HfCo4Ge6 (I-42m); LDA; density of states within about 0.4 eV of the Fermi level: 0.519 states/eV per atom
VSiC2 (P3m1), -1% uniaxial strain along [11-20]; GGA-PBEsol; density of states within about 0.4 eV of the Fermi level: 0.370 states/eV per atom; energy relative to the unstrained cell: 1.066 meV/atom; uniaxial stress, positive in tension: -3.238 GPa